Simulation summary

## 2H-SiC in No. 186, at 6 gigapascals
GW (G0W0 from PBE) results
calculated minimum vertical band gap: 5.059 eV
expt.: SiC (3C, F-43m) at ambient pressure: smallest direct gap = 6.0 eV (298 K)